Calculated properties

Compound  Space group  Case  Method  Remark  Work function [eV]
Ba6NiAu  P-31c  (11-20) surface, 7.7 Å film  PBEsol  -  2.34
Pd5 Se2  C2/c  (001) face, thickness t = 13.6 Å  mBEEF  -  5.06
Ca1 Mg1 Y1 Zn1  P4mm  (110) face, thickness t = 7.6 Å  PBEsol  -  3.19
Ge2 Nb1 Sc2 Ta1  -  (001) film, approx. thickness 15 Å, Zr instead of the outermost Sc  r2SCAN  -  2.76
Fe7 Pt6  R-3m  (10-11) face, thickness t = 8.1 Å  PBEsol  -  4.94
Au2 La1 Mg1 Zn2  P-3m1  (10-10) face, thickness t = 15.5 Å  AM05  -  3.69
Fe2Ir5Ni2  C2/m  (110) surface, 10.6 Å film  r2SCAN  not the ground state  4.83
Nb6 Ta1  I4/mmm  (100) face, thickness t = 6.5 Å  HSE06  doubtful: the cells may differ in a second way, such as a distortion that only some of them made, so their differences needn't come from the stated change  3.62
Hf2Rh2In  P4/mbm  (100) surface, 11.3 Å film  r2SCAN  -  3.73
Al1 Co1 Mn1 Pt1  F-43m  (110) face, thickness t = 6.3 Å  PBEsol  -  4.80
Ga3 Pt2 Sc3  -  (10-10) film, around 12 Å in thickness, indices relative to the ordered structure's axes, outermost Pt exchanged for Ir  BEEF-vdW  -  3.69
I1 N1 U1  P4/nmm  sheet, 1 monolayer  rVV10  doubtful  4.46
Ag2 Cu1 Sb1 Te4  I-42m  (100) face, thickness t = 15.5 Å  r2SCAN  -  4.99
Hf5 Zn3  P4/mmm  (110) face, thickness t = 11.3 Å  N12  -  3.91
Cr2 Ru1 V3  P4/mmm  (110) face, thickness t = 4.1 Å  PBEsol  -  4.68
Al1 Fe6 Si5  Immm  (001) face, thickness t = 5.8 Å  MS-PBEl  doubtful  4.64